First-principles data

Crystal & Case & Functional & Remark & Emission FWHM at 0 K for hole capture in charge state 0 [eV] \\
\hline
baddeleyite-type HfO2 & Mo_Hf defect, net spin 1 μB at charge +1 and 2 μB at charge 0 & HISS & the host also self-traps holes; such values missed their lab check & 0.55 \\